Calculated properties

RhTeBr in P3m1
functional: HSE06 hybrid DFT
calculated maximum gap around the Fermi energy: 1.452 eV
calculated energy gap between occupied and unoccupied states: 1.452 eV

Pt<sub>2</sub>SnHfSe<sub>8</sub> in No. 10, indium-for-hafnium substitution, substituted fraction x = 1/4
functional: HSE06+D3(BJ)
calculated maximum gap around the Fermi energy: 0.313 eV
calculated energy gap between occupied and unoccupied states: 0.000 eV